| crystal | system | method | remark | result |
|---|---|---|---|---|
| aqueous equilibrium [VF6]⁻ + F⁻ ⇌ [VF7]²⁻ | - | PBE0-D3(BJ)/SMD//B3LYP-D4 with no outer waters | the same calculation in ωB97M-V/SMD missed its lab check; the method's mean absolute error on like measurements is 8.8 log units | log10 of the stability constant at 25 °C -9.2 |
| one Sn atom filling a single Mo vacancy 1.5 Å beneath the Si-terminated (110) facet of Mo$_3$Si | Sn moves off-site on relaxation | RPBE on rescaled rev-vdW-DF2 geometries | the same calculation in rev-vdW-DF2 missed its lab check on pure metals | E$_{sub}$ (Sn replacing Mo, solid α-Sn and solid Mo references) 1.28 eV; E$_{seg}$ (vs. equivalent site 4.1 Å deep, negative when this site is preferred) -1.63 eV |
| Pt-site Ir in free-standing 1T-PtSe$_2$ single layer | - | HSE06 hybrid DFT | - | ground-state charge for electron chemical potential at midgap -1 e; maximum stable defect charge q$_{max}$ 0.00 e; stable charge state, min. -1 e |
| gas-phase reaction Li(C5Me5) → Li + C5Me5 | - | ωB97M(2)//PBE0-D3(BJ) | not checked against measurements | bond dissociation energy at 298 K (as an enthalpy) 307.1 kJ/mol |
| MgSiO$_3$ glass | reaction Mg-O + HF → Mg-F + H-O of one molecule with one Mg-O bond, min. found across such bonds | rev-vdW-DF2 on r2SCAN+rVV10 geometries | the same calculation in r2SCAN+rVV10 missed its lab check on reaction energies; a learned potential made the glass; the search is unsure in glasses with a metal | energy of reaction from the separated gas molecule and glass, negative when energetically favored -1.63 eV |
| cluster of 4 Pd atoms on adsorbate-free tetragonal W$_2$N(001) isostructural with β-Mo$_2$N | most stable of the structures adsorbed flat | GGA-PBEsol | the surface is metastable, as it has a lower form | minimum Pd–Pd distance within the cluster 2.76 Å; shortest bond length to surface N 2.14 Å; overall charge state of the cluster from Bader charge analysis -1.67 e; Hirshfeld-partitioned net spin moment on the supported cluster 0.0 Bohr magnetons; metal–support adhesion energy of the whole cluster, with the free cluster held in its adsorbed shape (positive if bound) 14.88 eV |
| bare Ru(0001) slab | reaction C6H6N* + NH3 → aniline + NH2* at a full inhibitor layer of aniline (bound by aniline → C6H6N* + ½ H2; 1.9 per nm²), A = 1.57 nm² per cell | r2SCAN+rVV10 | this method missed its lab check on layers' densities and losses | transition-state energy relative to the adsorbed state 0.31 eV; ΔE‡ relative to the separated reactants -0.66 eV; reaction energy before product desorption, relative to the separated reactants -0.71 eV; overall reaction energy, separated reactants to separated products 2.10 eV; byproduct desorption energy, E$_{des}$ 2.81 eV |
| amorphous indium-zinc oxide (1:3 In:Zn) | O atom (bonded to 1 In and 3 Zn; 3.52 Å from the defect) at an O vacancy holding one H (charge -1; as H on metal; the missing O was bonded to 1 In and 3 Zn; nearest metals Zn at 1.5 Å, Zn at 2.0 Å, Zn at 2.1 Å, In at 2.1 Å and In at 3.5 Å) | r2SCAN meta-GGA | not checked against measurements; a learned potential made the glass; it may ionize in a larger cell; metals trap two of the electrons, and in HSE06 such forms are almost never as stable as charge +1; without the cell's charged background, about 0.2 eV higher per unit of positive charge; with the core hole its sign may differ | initial-state ΔBE(O 1s) vs. the O mean in the defect-free film -0.14 eV; initial-state O 1s core-level binding energy shift relative to the same atom in the defect-free structure -0.05 eV |